Calculations on CaS in R3m, #160 with sX-LDA yield a calculated Eg (direct) of 3.856 eV. In experiments on CaS (Fm-3m), the smallest direct gap is 5.3 eV.
With r²SCAN0, we obtain for SrZrP2O8 in C2/m, #12 (on the lattice of BaZrP2O8) a calculated Eg (direct) of 7.071 eV.